{"compound": "RbPaF6", "space_group": "#67", "method": "r²SCAN+rVV10", "CBM effective mass [m_0]": 8.60}
{"compound": "Mg2CrV3S8", "space_group": "#166", "method": "r2SCAN", "CBM effective mass [m_0]": 2.90}
{"compound": "In5S4", "space_group": "#205", "method": "r²SCAN+rVV10", "CBM effective mass [m_0]": 5.80}
{"compound": "Cs2MnCl5", "space_group": "#107", "method": "r²SCAN+U+rVV10", "CBM effective mass [m_0]": 3.70}